Calculated properties

Calculations on a (110) film of In (about 15 Å thick) with PBE yield a unit-cell parameter a of 4.628 Å, a unit cell dimension b of 4.873 Å, a nearest-neighbor distance averaged over all atoms of 3.293 Å and a vertical distance between the top and bottom atoms of 11.86 Å. With PBEsol, we obtain for the (001) surface of B19 TiPt in Pmma (4.8 Å film) an average DOS within approximately ±0.2 eV of the Fermi level of 0.839 states/eV per atom. With PBEsol, we obtain for the fcc zinc (001) surface (5.8-Å-thick slab) a specific surface energy of 1.1 J/m^2. As measured, Zn (hcp, P63/mmc) has a mean surface energy of 0.8 J/m². Calculations on the V_S (q = 0) defect in GaCuSSe in Cc (+0.75% equibiaxial strain parallel to (001) ({001} of the underlying tetragonal lattice), 32-atom simulation cell, pure elements as reservoirs) with PW91 (remark: doubtful: it includes the strain energy of another functional's geometry) yield an E_f of 2.7 eV. With r2SCAN, we obtain for the (10-10) surface of TaN in P-62m (10.6 Å film) a work function Φ of 3.7 eV. Measurements on TaN (phase not stated) find a work function of 4.3 eV (film, approximate, gate metal). Calculations on the (110) surface of HfNiSi in F-43m (6.1 Å film) with PBEsol yield a nearest-neighbor distance averaged over all atoms of 2.392 Å, a separation of the film's two opposite outermost atomic planes of 4.135 Å and a closest atom–atom distance of 2.358 Å. With PBEsol, we obtain for the Al3PAs2 (100) surface in I-4m2 (7.9-Å-thick slab) a nearest-neighbor distance averaged over all atoms of 2.394 Å, a separation of the film's two opposite outermost atomic planes of 6.496 Å and a closest atom–atom distance of 2.340 Å. With PBEsol, we obtain for the Al3CuGd (100) surface in I4mm (6.2-Å-thick slab) a specific surface energy of 1.5 J/m^2. With PBE+D3, we obtain for the (100) surface plane of argutite (germanium oxide) (11.1-Å-thick slab) (remark: doubtful: it includes the strain energy of another functional's geometry) a specific surface energy of 1.1 J/m^2. Calculations on the As_Si defect in PtTiSi in Pnma (dopant: As, 25%) with mBJ (remark: doubtful: the moment doesn't fit the electron count, so bands are partly filled on this k-mesh) yield a total spin magnetic moment of the cell of 0.533 Bohr magnetons and a largest on-site spin moment of 0.115 Bohr magnetons. Calculations on the β-gallia (100) surface in C2/m (17.7-Å-thick slab) with PBE+D3(BJ) (remark: doubtful: it includes the strain energy of another functional's geometry) yield a specific surface energy of 0.8 J/m^2. With PBE, we obtain for the (110) surface plane of orthorhombic tridymite (silicon dioxide) in C2221 (13.2-Å-thick slab) an IP of 6.5 eV. When SiO2 (amorphous) is measured, the ionisation energy is 9.4 eV.